According to PBEsol on r²SCAN geometries, Rh on Ni's site in Ni2Si (Pnma) (the lowest of the inequivalent sites) (remark: not checked against measurements) has a dissolution energy of Rh with elemental bulk Rh and Ni as reference states of -0.26 eV. At the PBEsol on r²SCAN geometries level, Be replacing Al in nickel monoaluminide (NiAl) (Pm-3m) (element-rich limits at μi = μi(pure element) or where a vacancy formation energy reaches zero, other compounds neglected) (remark: not checked against measurements) shows a dissolution energy of Be from bulk Be (Ni-rich) of -0.57 eV and a dissolution energy of Be from bulk Be (Al-rich) of 0.55 eV. At the r²SCAN level, F bound to the W vacancy in tungsten hemicarbide (W2C) (P-31m) (F uptake from HF with H2 evolution, at a site bordered by 3 W and 1 C, counting the cost of creating the vacancy by moving one W to its elemental phase) (remark: not checked against measurements) shows an energy of solution ΔE_sol (ZPE not included) of 2.16 eV and a ZPE-corrected solution energy of 2.11 eV. At the r²SCAN level, an additional Pb atom in organosilicate glass (SiCOH) with a 25% fraction of CH2 bridging groups (q = 0, ensemble mean over amorphous models, lowest-energy site in each) (remark: not checked against measurements; the glass is a bond-switching model) shows a solution energy relative to bulk Pb of 1.96 eV and a solution energy relative to an isolated Pb atom of -0.86 eV. According to r²SCAN, Os replacing N in AlN2Ti (I41/amd) (atomically ordered alloy) (remark: not checked against measurements) has an Os impurity formation energy, referenced to bulk Os and N2 of 10.36 eV. According to RPBE on r²SCAN geometries, Cr in an interstitial position in titanium disilicide (TiSi2) (Fddd) (remark: not checked against measurements) has a solution energy of Cr relative to bulk Cr of 2.68 eV. At the RPBE on r²SCAN geometries level, substitutional Sb in wolfram (W) (Im-3m) (remark: not checked against measurements) shows a solution energy of Sb relative to bulk Sb of 2.13 eV. At the PBEsol on r²SCAN geometries level, interstitially incorporated Ag in amorphous Al2O3 (net charge -1, Fermi energy at midgap, cell average over ground-state sites) (remark: not checked against measurements; a learned potential made the glass; the glass settled further in some cells) shows a solution energy relative to bulk Ag of 3.41 eV and a solution energy relative to an isolated Ag atom of 0.32 eV. At the r²SCAN level, Ti on Si's site in RhSi (Pnma) (remark: not checked against measurements) shows a dissolution energy of Ti with elemental bulk Ti and Si as reference states of 0.99 eV. According to PBEsol on r²SCAN geometries, interstitially incorporated Rh in amorphous AlN (net charge -1, Fermi energy at midgap, cell average over ground-state sites) (remark: not checked against measurements; a learned potential made the glass) has a solution energy relative to bulk Rh of 1.61 eV and a solution energy relative to an isolated Rh atom of -5.06 eV. At the optB86b-vdW on r²SCAN geometries level, In on C's site in MoC (P-6m2) (rich limits set by the pure elements or spontaneous vacancies, ignoring other compounds) (remark: not checked against measurements) shows a dissolution energy of In from bulk In (Mo-rich) of 8.68 eV and a dissolution energy of In from bulk In (C-rich) of 9.13 eV. According to PBEsol on r²SCAN geometries, Al replacing Ta in tantalum(III) nitride (TaN) (P-62m) (most favorable crystallographically distinct site) (remark: not checked against measurements; may not be converged with the cell's size) has a dissolution energy of Al with elemental bulk Al and Ta as reference states of 1.36 eV.